DFT results

* Fr4As2O5 [Cm]: r²SCAN+rVV10 mean Bader charge (Fr) 0.85 e, mean Bader charge (As) 1.60 e, mean Bader charge (O) -1.32 e
* C17H16O2 [P2_1]: r²SCAN+rVV10 mean Bader charge (C) 0.06 e, mean Bader charge (H) 0.08 e, mean Bader charge (O) -1.19 e
* K3Yb(SO4)3 [Cc]: r2SCAN mean Bader charge (K) 0.90 e, mean Bader charge (Yb) 2.28 e, mean Bader charge (S) 4.08 e, mean Bader charge (O) -1.44 e
* CdSbSe2Cl [C2/m]: r²SCAN+rVV10 mean Bader charge (Cd) 1.00 e, mean Bader charge (Sb) 1.09 e, mean Bader charge (Se) -0.71 e, mean Bader charge (Cl) -0.67 e
* Ba2Au3Ga4Bi [P-4m2]: r2SCAN mean Bader charge (Ba) 1.29 e, mean Bader charge (Au) -1.07 e, mean Bader charge (Ga) 0.21 e, mean Bader charge (Bi) -0.23 e
* C19H18O [C2]: r²SCAN+rVV10 mean Bader charge (C) 0.01 e, mean Bader charge (H) 0.05 e, mean Bader charge (O) -1.19 e
* C8H17BrN2 [P2_1]: r²SCAN+rVV10 mean Bader charge (C) 0.23 e, mean Bader charge (H) 0.06 e, mean Bader charge (N) -1.02 e, mean Bader charge (Br) -0.77 e
* Ba6Sn2N [P2_1/c]: r2SCAN mean Bader charge (Ba) 1.10 e, mean Bader charge (Sn) -2.21 e, mean Bader charge (N) -1.84 e
* Mn3Rh [I4/mmm]: r2SCAN mean Bader charge (Mn) 0.41 e, mean Bader charge (Rh) -1.23 e
* WCoNi2 [I-4m2]: r2SCAN mean Bader charge (W) 0.76 e, mean Bader charge (Co) -0.16 e, mean Bader charge (Ni) -0.30 e
* SrBi2Ta2O9 [Aea2]: r2SCAN mean Bader charge (Sr) 1.64 e, mean Bader charge (Bi) 1.97 e, mean Bader charge (Ta) 3.03 e, mean Bader charge (O) -1.29 e
* YZrSb [I4/mmm]: r²SCAN+rVV10 mean Bader charge (Y) 1.49 e, mean Bader charge (Zr) 0.56 e, mean Bader charge (Sb) -2.04 e